compound & space group & case & functional & net spin magnetisation per cell [μ_B] \\
\hline
tetragonal scheelite BiVO4 & I41/a & Cl substituting for O, 12.5% Cl & r2SCAN meta-GGA & 1 \\